* a-SiO2 (4.1 OH/nm²), surface O atom (bonded to H and Si, and to Mo of the adsorbate; donating an H bond to O; level with the adsorbate-free surface's top heavy atom) beside intact adsorbed MoOCl4, surface concentration Γ = 0.69 nm⁻²: HSE06 ΔSCF on r2SCAN+rVV10 geometries (remark: its lab check passed, but had no case like this; one small patch, and a learned potential made the glass; the surface is metastable, as it has a lower form) binding energy E_b of the oxygen 1s level with respect to the vacuum level of the surface without adsorbates (calibrated to one measured line) 538.36 eV, ΔE_B(O 1s) relative to the substrate line 0.19 eV
* hydroxylated α-Al2O3(0001) surface with 15.3 bridging OH groups per nm², surface O atom (bonded to H and 2 Al, and to Al of the adsorbate; donating 2 H bonds to O; 0.2 Å above the adsorbate-free surface's top heavy atom) beside intact adsorbed AlEt3, surface concentration Γ = 0.73 nm⁻²: PBEsol ΔSCF on r2SCAN+rVV10 geometries (remark: its lab check passed, but had no case like this) binding energy E_b of the oxygen 1s level with respect to the vacuum level of the surface without adsorbates (calibrated to one measured line) 536.29 eV, ΔE_B(O 1s) relative to the substrate line 1.95 eV
* hydroxylated monoclinic HfO2 (-111) facet with 2.3 terminal OH and 2.3 μ-OH groups per nm², surface O atom (bonded to Hf, and to Hf of the adsorbate; accepting an H bond from O; level with the adsorbate-free surface's top heavy atom) beside the adsorbed product of the step O-H* + Hf(OiPr)4 → O-Hf(OiPr)3* + iPrOH, surface concentration Γ = 0.76 nm⁻²: r2SCAN ΔSCF on r2SCAN+rVV10 geometries (remark: its lab check passed, but had no case like this; the product may have lower forms) binding energy E_b of the oxygen 1s level with respect to the vacuum level of the surface without adsorbates (calibrated to one measured line) 534.95 eV, ΔE_B(O 1s) relative to the substrate line -0.25 eV, initial-state contribution to the substrate-referenced oxygen 1s binding-energy shift -0.32 eV, O 1s final-state shift vs. the substrate line 0.07 eV